{"formula": "TiV", "sg": "P4/nmm", "xc": "HSE06", "average DOS within approximately ±0.2 eV of the Fermi level [states/eV per atom]": 1.088, "⟨vF⟩ [10⁵ m/s]": 3.478}